{"formula": "aqueous conversion of [SrCl(OH)(H2O)5] (distorted pentagonal bipyramidal, singlet) to [SrCl(OH)(H2O)4] (octahedral, singlet)", "case": "equation balanced using liquid H2O", "xc": "PBE0-D3(BJ)/SMD//B3LYP-D4 with no outer waters", "remark": "not checked against measurements", "standard Gibbs energy change at 25 °C [kJ/mol]": 1.1}
{"formula": "the aqueous cleavage of the Si-Si bond of Si(SiH3)F2-SiH3 (a cluster model of silicon) by F⁻", "case": "3 further explicit waters, etchant at 1 mol/L, an alternative to the lowest path found, associative path", "xc": "LC-ωPBE-D3(BJ)/SMD//B3LYP-D4", "remark": "this method missed its lab check; rough, as a constrained structure stands in for a saddle", "Gibbs energy barrier at 25 °C (largest rise from the reactants or any minimum reached first) [kJ/mol]": 77.4}
{"formula": "MgO", "sg": "Fm-3m", "case": "interstitial Ni", "xc": "DD-RSH-CAM", "remark": "a lower state may be missing; less sure for a partly filled d or f shell; the host's gap may be too wide; this method missed its lab check", "transition level above valence band (+2/+1) [eV]": 4.23, "transition level below conduction band (+2/+1) [eV]": 4.30, "transition level above valence band (+1/0) [eV]": 6.77, "transition level below conduction band (+1/0) [eV]": 1.76}
{"formula": "4H-silicon carbide", "case": "Si-site Ni, hexagonal Si site, spin moment 1 μB in charge state +1 and 2 μB in charge state 0", "xc": "HISS", "remark": "such barriers missed their lab check, and real ones can be far lower", "Marcus capture barrier (hole capture at charge 0) [eV]": 0.02}
{"formula": "Ru(0001) with a quarter monolayer of atomic oxygen adsorbed at hcp hollows in a (2×2) arrangement", "case": "C atom (bonded to H and 2 C, and to Ru of the surface; C-C 1.42 to 1.51 Å, C-surface Ru 2.17 Å) of intact adsorbed thiophene, adsorbed at an areal density of 0.99/nm²", "xc": "r²SCAN+rVV10", "remark": "partly dissociated, with a bond stretched by over 18%; a bond of the surface opens", "bond length C-H [Å]": 1.09, "height above the adsorbate-free surface's top heavy atom [Å]": 1.0}
{"formula": "splitting of IrO(CH2CHCH2)* into co-products IrO* and CH2CHCH2* on the (211) face of iridium", "xc": "r²SCAN+rVV10//rev-vdW-DF2", "remark": "this method puts whole depositions too far uphill", "reaction energy (each species adsorbed separately) [eV]": -1.08}
{"formula": "reaction Si2H6* → 2 SiH3* on Si-terminated tetragonal MoSi2(112) precovered with 16.9 Si per nm²", "case": "slab cell with a surface area of 1.24 nm²", "xc": "optB88-vdW//rev-vdW-DF2", "remark": "not checked against measurements; the surface itself rearranges; the layer rearranges into a lower form than its reference; the layer has a lower arrangement that the search missed", "reaction energy (each species adsorbed separately) [eV]": -1.44}
{"formula": "vapor-phase elimination of atomic Cl from VCl3(SH) to give VCl2(SH)", "xc": "CCSD(T)//ωB97X-D3(BJ)", "remark": "not checked against measurements; some of this molecule's thresholds have a large triples correction", "bond dissociation energy at 0 K [eV]": 3.39}
{"formula": "Sr-doped t-HfO2 (P42/nmc, 6.25% cation substitution, 3.12% of O sites vacant for charge compensation, dopants filling successive cation planes normal to the polar-phase c axis)", "case": "relaxed lattice, Hf30Sr2O62 simulation cell", "xc": "PBEsol", "remark": "not checked against measurements; the tetragonal cell is distorted, and is tetragonal only on average", "mean optical permittivity": 5.03}
{"formula": "a single Ru adatom on Ta(110) with Ru in a quarter of its top layer", "xc": "transition-state theory on r²SCAN+rVV10", "remark": "not checked against measurements; the added element's arrangement is assumed; the prefactor is assumed, and may be tenfold off", "rate per path of exchange with a surface atom (25 °C) [s⁻¹]": 0.40, "rate per path of exchange with a surface atom (100 °C) [s⁻¹]": 140, "rate per path of exchange with a surface atom (250 °C) [s⁻¹]": 110000, "rate per path of exchange with a surface atom (400 °C) [s⁻¹]": 4.4e+06}
{"formula": "free-standing (001) slab of polar orthorhombic (Pca21) HfO2 with 6 cation layers", "case": "polar axis: c, cell area: 26 Å², adsorbed H2O: 4 per face, H⁺ moved from positive to negative face: 1", "xc": "r²SCAN on r²SCAN+rVV10 geometries", "remark": "not checked against measurements", "surface energy (mean of both faces, relative to the crystal and free H2O at 0 K) [J/m2]": -0.99, "energy relative to the bulk monoclinic (P21/c) phase and free H2O at 0 K [meV per cation]": -208.6, "energy of the crystal that it was cut from relative to the bulk monoclinic (P21/c) phase [meV per cation]": 61.7}
{"formula": "free-standing (111) slab of polar orthorhombic (Pca21) Hf0.5Zr0.5O2 with 5 cation layers", "case": "polar axis c, Hf and Zr in alternate planes, at -3% biaxial strain, with 1 × (OH⁻ added on the positive face and H⁺ added on the negative face) per 43 Å² cell", "xc": "r²SCAN+rVV10", "remark": "not checked against measurements", "mean bond length of OH bound to 2 cations (at the polarization's negative face) [Å]": 2.20, "mean Bader charge of OH bound to 2 cations (at the polarization's negative face) [e]": -0.70}
{"formula": "alpha-quartz silicon dioxide", "sg": "P3221", "case": "Si-site B neighboring Si-site Mg, C1-symmetric defect with net charge 0", "xc": "HSE06 at r²SCAN's lattice", "mean distance from B to 3 O neighbours (for the defect's B) [Å]": 1.361, "bond length O-O (at the defect) [Å]": 1.316}
{"formula": "elemental silver", "sg": "Fm-3m", "case": "selenium replacing silver at the intrinsic stacking fault on the (111) plane", "xc": "r²SCAN (VASP)", "remark": "this method missed its lab check", "change in the fault energy per 1% of sites (estimated for a dilute random solution) [mJ/m²]": -4.0}
{"formula": "gaseous Sb(iBu)3", "xc": "PBE0-D3(BJ)", "shortest Sb-C distance (centre to ligand) [Å]": 2.170, "longest Sb-C distance (centre to ligand) [Å]": 2.180, "intrinsic atomic orbital charge on the central Sb [e]": 0.64, "Bader charge on the central Sb [e]": 1.01}
{"formula": "amorphous mixed oxide of indium, gallium and zinc in the atomic proportions 1:3:2", "case": "Ga atom (with a share of the trapped electrons; neighbours O at 1.80, 1.86 and 1.96 Å; nearest metal Ga at 2.47 Å; 1.45 Å from the defect) at an O vacancy (charge 0; the missing O was bonded to 3 Ga; nearest metals Ga at 1.4 Å, Ga at 1.7 Å, Ga at 2.1 Å, Ga at 3.5 Å and Ga at 3.5 Å)", "xc": "LAK on r²SCAN geometries", "remark": "such values missed their lab check; a learned potential made the glass", "quadrupole coupling C_Q of ⁷¹Ga [MHz]": 20.8, "field-gradient asymmetry η": 0.55}